We ran HSE on Ge<sub>6</sub>SSe<sub>4</sub>Te in Cm and found that its formation energy is -0.1 eV/atom.

When Cd<sub>5</sub>S<sub>4</sub>Se in R3m is calculated with r²SCAN, the mean electron effective mass is 0.14 m_e.

We ran PET-OMAD-S (machine-learned potential) on Ga<sub>3</sub>NBi<sub>2</sub> in P4/mmm (remark: without LO-TO splitting) and found that its highest zone-center phonon frequency is 236 cm-1.

We ran r²SCAN-L on Pd2AgSn in Pmmm (remark: doubtful: it includes the strain energy of another functional's geometry) and found that its formation energy is -0.3 eV/atom.

We ran GGA-PBEsol on Y<sub>3</sub>ScO<sub>6</sub> in R-3 (+2.25% biaxial (10-10) strain at constant perpendicular cell length) and found that its calculated smallest direct gap is 4.302 eV.

We ran r²SCAN on Nb2SbO7F in Cmmm (-3% biaxial strain in the (001) plane) and found that its calculated smallest direct gap is 3.027 eV.

We ran GGA-PBEsol on Ru2CoNiAl4 in Immm and found that its density of states within about 0.4 eV of the Fermi level is 0.413 states/eV per atom and its energy relative to the P4/mmm order with 100% unlike pairs is 1.929 meV/atom.

When A-type yttria (uniaxial strain ε = -1% along [11-20]) is calculated with B3PW91, the calculated band gap is 6.1 eV. As measured, unstrained Y2O3 (Ia-3) has a band gap of 5.6 eV (approximate value).